gaseous GeCl3(acac) (name: (acetylacetonato)trichlorogermane) was studied in binary-encounter-Bethe (BEB) theory on Hartree-Fock orbitals with an ωB97M-V threshold (remark: not checked against measurements), where its total cross section for ionization by electron impact at 70 eV equals 24.5 Å², its total cross section for ionization by electron impact at 100 eV equals 24.1 Å², its total cross section for ionization by electron impact at 200 eV equals 19.4 Å², its total cross section for ionization by electron impact at 500 eV equals 11.4 Å² and its total cross section for ionization by electron impact at 1000 eV equals 6.94 Å².
gaseous TeCl (name: tellurium monochloride) was studied in binary-encounter-Bethe (BEB) theory on Hartree-Fock orbitals with an ωB97M-V threshold (remark: not checked against measurements), where its total cross section for ionization by electron impact at 70 eV equals 8.20 Å², its total cross section for ionization by electron impact at 100 eV equals 7.57 Å², its total cross section for ionization by electron impact at 200 eV equals 5.56 Å², its total cross section for ionization by electron impact at 500 eV equals 3.08 Å² and its total cross section for ionization by electron impact at 1000 eV equals 1.82 Å².
Within binary-encounter-Bethe (BEB) theory on Hartree-Fock orbitals with an ωB97M-V threshold, gaseous Ga(hfac) (name: (hexafluoroacetylacetonato)gallium) (remark: not checked against measurements) is found to have a total cross section for ionization by electron impact at 70 eV of 16.4 Å², a total cross section for ionization by electron impact at 100 eV of 17.4 Å², a total cross section for ionization by electron impact at 200 eV of 15.9 Å², a total cross section for ionization by electron impact at 500 eV of 10.5 Å² and a total cross section for ionization by electron impact at 1000 eV of 6.74 Å².
Within binary-encounter-Bethe (BEB) theory on Hartree-Fock orbitals with an ωB97M-V threshold, gaseous NbF3 (name: niobium trifluoride) (remark: not checked against measurements; Hartree-Fock's electronic state may differ from DFT's; a ground state's spin is unsure) is found to have a total cross section for ionization by electron impact at 70 eV of 6.36 Å², a total cross section for ionization by electron impact at 100 eV of 6.77 Å², a total cross section for ionization by electron impact at 200 eV of 6.17 Å², a total cross section for ionization by electron impact at 500 eV of 4.06 Å² and a total cross section for ionization by electron impact at 1000 eV of 2.58 Å².
gaseous TiMe4 (name: tetramethyltitanium) was studied in binary-encounter-Bethe (BEB) theory on Hartree-Fock orbitals with an ωB97M-V threshold (remark: not checked against measurements; Hartree-Fock's electronic state may differ from DFT's), where its total cross section for ionization by electron impact at 70 eV equals 16.6 Å², its total cross section for ionization by electron impact at 100 eV equals 16.0 Å², its total cross section for ionization by electron impact at 200 eV equals 12.6 Å², its total cross section for ionization by electron impact at 500 eV equals 7.34 Å² and its total cross section for ionization by electron impact at 1000 eV equals 4.44 Å².
gaseous P(vinyl) (name: vinylphosphorus) was studied in binary-encounter-Bethe (BEB) theory on Hartree-Fock orbitals with an ωB97M-V threshold (remark: not checked against measurements), where its total cross section for ionization by electron impact at 70 eV equals 8.50 Å², its total cross section for ionization by electron impact at 100 eV equals 8.04 Å², its total cross section for ionization by electron impact at 200 eV equals 6.13 Å², its total cross section for ionization by electron impact at 500 eV equals 3.48 Å² and its total cross section for ionization by electron impact at 1000 eV equals 2.08 Å².
Within binary-encounter-Bethe (BEB) theory on Hartree-Fock orbitals with an ωB97M-V threshold, gaseous Zn(OiPr)2 (name: diisopropoxozinc) (remark: not checked against measurements) is found to have a total cross section for ionization by electron impact at 70 eV of 20.9 Å², a total cross section for ionization by electron impact at 100 eV of 20.9 Å², a total cross section for ionization by electron impact at 200 eV of 17.4 Å², a total cross section for ionization by electron impact at 500 eV of 10.8 Å² and a total cross section for ionization by electron impact at 1000 eV of 6.69 Å².
Within binary-encounter-Bethe (BEB) theory on Hartree-Fock orbitals with an ωB97M-V threshold, gaseous MgH(OEt) (name: ethoxohydridomagnesium) (remark: not checked against measurements) is found to have a total cross section for ionization by electron impact at 70 eV of 11.0 Å², a total cross section for ionization by electron impact at 100 eV of 10.6 Å², a total cross section for ionization by electron impact at 200 eV of 8.30 Å², a total cross section for ionization by electron impact at 500 eV of 4.82 Å² and a total cross section for ionization by electron impact at 1000 eV of 2.91 Å².
gaseous Li(OH) (name: hydroxolithium) was studied in binary-encounter-Bethe (BEB) theory on Hartree-Fock orbitals with an ωB97M-V threshold (remark: not checked against measurements), where its total cross section for ionization by electron impact at 70 eV equals 4.37 Å², its total cross section for ionization by electron impact at 100 eV equals 4.26 Å², its total cross section for ionization by electron impact at 200 eV equals 3.43 Å², its total cross section for ionization by electron impact at 500 eV equals 2.05 Å² and its total cross section for ionization by electron impact at 1000 eV equals 1.25 Å².
gaseous WO2H (name: hydridodioxotungsten) was studied in binary-encounter-Bethe (BEB) theory on Hartree-Fock orbitals with an ωB97M-V threshold (remark: not checked against measurements; Hartree-Fock's electronic state may differ from DFT's), where its total cross section for ionization by electron impact at 70 eV equals 6.96 Å², its total cross section for ionization by electron impact at 100 eV equals 7.06 Å², its total cross section for ionization by electron impact at 200 eV equals 5.99 Å², its total cross section for ionization by electron impact at 500 eV equals 3.72 Å² and its total cross section for ionization by electron impact at 1000 eV equals 2.31 Å².
gaseous AlBr3(thf) (name: tribromo(tetrahydrofuran)aluminium) was studied in binary-encounter-Bethe (BEB) theory on Hartree-Fock orbitals with an ωB97M-V threshold (remark: not checked against measurements), where its total cross section for ionization by electron impact at 70 eV equals 24.7 Å², its total cross section for ionization by electron impact at 100 eV equals 23.6 Å², its total cross section for ionization by electron impact at 200 eV equals 18.3 Å², its total cross section for ionization by electron impact at 500 eV equals 10.5 Å² and its total cross section for ionization by electron impact at 1000 eV equals 6.32 Å².
Within binary-encounter-Bethe (BEB) theory on Hartree-Fock orbitals with an ωB97M-V threshold, gaseous NbFCl3 (name: trichlorofluoroniobium) (remark: not checked against measurements; Hartree-Fock's electronic state may differ from DFT's) is found to have a total cross section for ionization by electron impact at 70 eV of 13.2 Å², a total cross section for ionization by electron impact at 100 eV of 13.0 Å², a total cross section for ionization by electron impact at 200 eV of 10.5 Å², a total cross section for ionization by electron impact at 500 eV of 6.28 Å² and a total cross section for ionization by electron impact at 1000 eV of 3.83 Å².
gaseous LaH2(NH2) (name: amidodihydridolanthanum) was studied in binary-encounter-Bethe (BEB) theory on Hartree-Fock orbitals with an ωB97M-V threshold (remark: not checked against measurements; Hartree-Fock's electronic state may differ from DFT's), where its total cross section for ionization by electron impact at 70 eV equals 9.73 Å², its total cross section for ionization by electron impact at 100 eV equals 9.14 Å², its total cross section for ionization by electron impact at 200 eV equals 6.94 Å², its total cross section for ionization by electron impact at 500 eV equals 3.95 Å² and its total cross section for ionization by electron impact at 1000 eV equals 2.36 Å².
gaseous ReO2(NMe2) (name: (dimethylamido)dioxorhenium) was studied in binary-encounter-Bethe (BEB) theory on Hartree-Fock orbitals with an ωB97M-V threshold (remark: not checked against measurements; Hartree-Fock's electronic state may differ from DFT's), where its total cross section for ionization by electron impact at 70 eV equals 13.7 Å², its total cross section for ionization by electron impact at 100 eV equals 13.8 Å², its total cross section for ionization by electron impact at 200 eV equals 11.5 Å², its total cross section for ionization by electron impact at 500 eV equals 7.02 Å² and its total cross section for ionization by electron impact at 1000 eV equals 4.33 Å².
gaseous GeCl2Br (name: bromodichlorogermyl radical) was studied in binary-encounter-Bethe (BEB) theory on Hartree-Fock orbitals with an ωB97M-V threshold (remark: not checked against measurements), where its total cross section for ionization by electron impact at 70 eV equals 12.8 Å², its total cross section for ionization by electron impact at 100 eV equals 12.1 Å², its total cross section for ionization by electron impact at 200 eV equals 9.17 Å², its total cross section for ionization by electron impact at 500 eV equals 5.18 Å² and its total cross section for ionization by electron impact at 1000 eV equals 3.09 Å².
gaseous ZnEt(OSiMe3) (name: ethyl(trimethylsiloxo)zinc) was studied in binary-encounter-Bethe (BEB) theory on Hartree-Fock orbitals with an ωB97M-V threshold (remark: not checked against measurements), where its total cross section for ionization by electron impact at 70 eV equals 21.0 Å², its total cross section for ionization by electron impact at 100 eV equals 20.7 Å², its total cross section for ionization by electron impact at 200 eV equals 16.8 Å², its total cross section for ionization by electron impact at 500 eV equals 10.2 Å² and its total cross section for ionization by electron impact at 1000 eV equals 6.29 Å².
Within binary-encounter-Bethe (BEB) theory on Hartree-Fock orbitals with an ωB97M-V threshold, gaseous MoH2F (name: fluorodihydridomolybdenum) (remark: not checked against measurements; Hartree-Fock's electronic state may differ from DFT's) is found to have a total cross section for ionization by electron impact at 70 eV of 6.48 Å², a total cross section for ionization by electron impact at 100 eV of 6.45 Å², a total cross section for ionization by electron impact at 200 eV of 5.36 Å², a total cross section for ionization by electron impact at 500 eV of 3.29 Å² and a total cross section for ionization by electron impact at 1000 eV of 2.04 Å².
gaseous SnMe3(tBu) (name: (tert-butyl)trimethyltin) was studied in binary-encounter-Bethe (BEB) theory on Hartree-Fock orbitals with an ωB97M-V threshold (remark: not checked against measurements), where its total cross section for ionization by electron impact at 70 eV equals 23.6 Å², its total cross section for ionization by electron impact at 100 eV equals 22.7 Å², its total cross section for ionization by electron impact at 200 eV equals 17.7 Å², its total cross section for ionization by electron impact at 500 eV equals 10.2 Å² and its total cross section for ionization by electron impact at 1000 eV equals 6.12 Å².
gaseous SbHCl (name: chlorohydridoantimony) was studied in binary-encounter-Bethe (BEB) theory on Hartree-Fock orbitals with an ωB97M-V threshold (remark: not checked against measurements), where its total cross section for ionization by electron impact at 70 eV equals 8.25 Å², its total cross section for ionization by electron impact at 100 eV equals 7.62 Å², its total cross section for ionization by electron impact at 200 eV equals 5.60 Å², its total cross section for ionization by electron impact at 500 eV equals 3.09 Å² and its total cross section for ionization by electron impact at 1000 eV equals 1.83 Å².
Within binary-encounter-Bethe (BEB) theory on Hartree-Fock orbitals with an ωB97M-V threshold, gaseous BiH2 (name: bismuth dihydride) (remark: not checked against measurements) is found to have a total cross section for ionization by electron impact at 70 eV of 5.98 Å², a total cross section for ionization by electron impact at 100 eV of 5.33 Å², a total cross section for ionization by electron impact at 200 eV of 3.75 Å², a total cross section for ionization by electron impact at 500 eV of 2.01 Å² and a total cross section for ionization by electron impact at 1000 eV of 1.17 Å².
gaseous S2Cl2 (name: disulfur dichloride) was studied in binary-encounter-Bethe (BEB) theory on Hartree-Fock orbitals with an ωB97M-V threshold (remark: not checked against measurements), where its total cross section for ionization by electron impact at 70 eV equals 12.6 Å², its total cross section for ionization by electron impact at 100 eV equals 12.0 Å², its total cross section for ionization by electron impact at 200 eV equals 9.20 Å², its total cross section for ionization by electron impact at 500 eV equals 5.23 Å² and its total cross section for ionization by electron impact at 1000 eV equals 3.12 Å².
Within binary-encounter-Bethe (BEB) theory on Hartree-Fock orbitals with an ωB97M-V threshold, gaseous AlMe2(dmae) (name: (2-dimethylaminoethoxo)dimethylaluminium) (remark: not checked against measurements) is found to have a total cross section for ionization by electron impact at 70 eV of 22.1 Å², a total cross section for ionization by electron impact at 100 eV of 21.7 Å², a total cross section for ionization by electron impact at 200 eV of 17.3 Å², a total cross section for ionization by electron impact at 500 eV of 10.2 Å² and a total cross section for ionization by electron impact at 1000 eV of 6.20 Å².
Within binary-encounter-Bethe (BEB) theory on Hartree-Fock orbitals with an ωB97M-V threshold, gaseous SiMe3(NHMe) (name: trimethyl(methylamino)silane) (remark: not checked against measurements) is found to have a total cross section for ionization by electron impact at 70 eV of 17.1 Å², a total cross section for ionization by electron impact at 100 eV of 16.6 Å², a total cross section for ionization by electron impact at 200 eV of 13.0 Å², a total cross section for ionization by electron impact at 500 eV of 7.57 Å² and a total cross section for ionization by electron impact at 1000 eV of 4.57 Å².
Within binary-encounter-Bethe (BEB) theory on Hartree-Fock orbitals with an ωB97M-V threshold, gaseous AlCl2(NiPr2) (name: dichloro(diisopropylamido)aluminium) (remark: not checked against measurements) is found to have a total cross section for ionization by electron impact at 70 eV of 25.9 Å², a total cross section for ionization by electron impact at 100 eV of 25.2 Å², a total cross section for ionization by electron impact at 200 eV of 19.9 Å², a total cross section for ionization by electron impact at 500 eV of 11.6 Å² and a total cross section for ionization by electron impact at 1000 eV of 6.98 Å².
Within binary-encounter-Bethe (BEB) theory on Hartree-Fock orbitals with an ωB97M-V threshold, gaseous Ge(NH2)2 (name: diamidogermanium) (remark: not checked against measurements; its ionization threshold is unsure) is found to have a total cross section for ionization by electron impact at 70 eV of 8.67 Å², a total cross section for ionization by electron impact at 100 eV of 8.32 Å², a total cross section for ionization by electron impact at 200 eV of 6.48 Å², a total cross section for ionization by electron impact at 500 eV of 3.75 Å² and a total cross section for ionization by electron impact at 1000 eV of 2.26 Å².
gaseous WCl5(PMe3) (name: pentachloro(trimethylphosphine)tungsten) was studied in binary-encounter-Bethe (BEB) theory on Hartree-Fock orbitals with an ωB97M-V threshold (remark: not checked against measurements; its ionization threshold is unsure; Hartree-Fock's electronic state may differ from DFT's), where its total cross section for ionization by electron impact at 70 eV equals 30.6 Å², its total cross section for ionization by electron impact at 100 eV equals 29.6 Å², its total cross section for ionization by electron impact at 200 eV equals 23.1 Å², its total cross section for ionization by electron impact at 500 eV equals 13.4 Å² and its total cross section for ionization by electron impact at 1000 eV equals 8.07 Å².
gaseous Sn(OMe)3 (name: trimethoxotin) was studied in binary-encounter-Bethe (BEB) theory on Hartree-Fock orbitals with an ωB97M-V threshold (remark: not checked against measurements), where its total cross section for ionization by electron impact at 70 eV equals 15.9 Å², its total cross section for ionization by electron impact at 100 eV equals 15.9 Å², its total cross section for ionization by electron impact at 200 eV equals 13.0 Å², its total cross section for ionization by electron impact at 500 eV equals 7.84 Å² and its total cross section for ionization by electron impact at 1000 eV equals 4.79 Å².
gaseous TeCl(NHMe) (name: chloro(methylamido)tellurium) was studied in binary-encounter-Bethe (BEB) theory on Hartree-Fock orbitals with an ωB97M-V threshold (remark: not checked against measurements), where its total cross section for ionization by electron impact at 70 eV equals 13.0 Å², its total cross section for ionization by electron impact at 100 eV equals 12.4 Å², its total cross section for ionization by electron impact at 200 eV equals 9.48 Å², its total cross section for ionization by electron impact at 500 eV equals 5.41 Å² and its total cross section for ionization by electron impact at 1000 eV equals 3.24 Å².
Within binary-encounter-Bethe (BEB) theory on Hartree-Fock orbitals with an ωB97M-V threshold, gaseous Si(OH)(OtBu)3 (name: tris(tert-butoxy)(hydroxy)silane) (remark: not checked against measurements) is found to have a total cross section for ionization by electron impact at 70 eV of 38.4 Å², a total cross section for ionization by electron impact at 100 eV of 38.3 Å², a total cross section for ionization by electron impact at 200 eV of 31.2 Å², a total cross section for ionization by electron impact at 500 eV of 18.6 Å² and a total cross section for ionization by electron impact at 1000 eV of 11.4 Å².
Within binary-encounter-Bethe (BEB) theory on Hartree-Fock orbitals with an ωB97M-V threshold, gaseous AlCl2(dmp) (name: dichloro(3-dimethylaminopropyl)aluminium) (remark: not checked against measurements) is found to have a total cross section for ionization by electron impact at 70 eV of 23.3 Å², a total cross section for ionization by electron impact at 100 eV of 22.6 Å², a total cross section for ionization by electron impact at 200 eV of 17.7 Å², a total cross section for ionization by electron impact at 500 eV of 10.3 Å² and a total cross section for ionization by electron impact at 1000 eV of 6.22 Å².
Within binary-encounter-Bethe (BEB) theory on Hartree-Fock orbitals with an ωB97M-V threshold, gaseous InI2 (name: indium diiodide) (remark: not checked against measurements) is found to have a total cross section for ionization by electron impact at 70 eV of 14.2 Å², a total cross section for ionization by electron impact at 100 eV of 13.1 Å², a total cross section for ionization by electron impact at 200 eV of 9.77 Å², a total cross section for ionization by electron impact at 500 eV of 5.56 Å² and a total cross section for ionization by electron impact at 1000 eV of 3.35 Å².
Within binary-encounter-Bethe (BEB) theory on Hartree-Fock orbitals with an ωB97M-V threshold, gaseous SnI4 (name: tin tetraiodide) (remark: not checked against measurements) is found to have a total cross section for ionization by electron impact at 70 eV of 23.5 Å², a total cross section for ionization by electron impact at 100 eV of 21.3 Å², a total cross section for ionization by electron impact at 200 eV of 15.3 Å², a total cross section for ionization by electron impact at 500 eV of 8.29 Å² and a total cross section for ionization by electron impact at 1000 eV of 4.86 Å².